First-principles data

glassy InGaZnO₄, Ga atom (bonded to 4 O; 2.67 Å from the defect) at interstitial H (charge -1; as a hydroxyl; nearest metals Zn at 2.3 Å, Ga at 2.4 Å, Zn at 2.6 Å, Ga at 2.7 Å and Zn at 2.7 Å)
functional: r2SCAN
remark: not checked against measurements; a learned potential made the glass; the structure isn't a minimum in HSE06; it may ionize in a larger cell; metals trap two of the electrons, and in HSE06 such forms are almost never as stable as charge +1; includes a lasting rearrangement of the glass; without the cell's charged background, about 0.2 eV higher per unit of positive charge; with the core hole its sign may differ
initial-state Ga 1s core-level binding energy shift relative to the Ga average in the defect-free film: -0.12 eV
initial-state ΔBE(Ga 1s) vs. the same atom without the defect: 0.09 eV